Calculations on monoclinic I3 Mo1 (C2/m) with r2SCAN+rVV10 yield a mean distance d_avg of the 2 nearest atoms from the I site of 2.806 Å.
Calculations on monoclinic Al1 I6 Rh1 (C2) with HSE06+D3 yield a mean distance d_avg of the 2 nearest atoms from the I site of 2.695 Å.